formula & space group & case & theory & remark & result \\
\hline
MgZn3Se4 & P-43m & Ru on Zn's site, an ordered alloy & r2SCAN meta-GGA & - & QTAIM charge of the Ru atom with the defect in the +2 charge state 0.60 e; QTAIM charge of the Ru atom with the defect in the +1 charge state 0.57 e; QTAIM charge of the Ru atom with the defect in the 0 charge state 0.65 e; QTAIM charge of the Ru atom with the defect in the -1 charge state 0.35 e \\
orthorhombic PbZrO$_3$ & - & Ru incorporated on the Zr sublattice & r2SCAN meta-GGA & this charge state isn't settled & QTAIM charge of the Ru atom with the defect in the -4 charge state 0.62 e \\